| Formula | Space group | Theory | Calculated band gap [eV] |
|---|---|---|---|
| AgNiCoO₄ | Pnma | HSE06 | 1.34 |
| anti-rutile Ti₂N | - | r²SCAN | 0.00 |